{"compound": "Mn replacing Cu at the coincidence interface between the Al-terminated (001) face of θ-phase CuAl2 and a graphene bilayer", "system": "one solute atom per 1.08 nm², matched at 3:20 surface cells, rotated by 15°, graphene strained by 3.5% and -0.4%", "method": "r²SCAN+rVV10", "remark": "not checked against measurements; an idealized interface, with no sites tried inside the graphene", "free-surface segregation energy from a substitutional site in bulk CuAl2 (negative if bound) (solute on the CuAl2 fracture surface) [eV]": 0.23}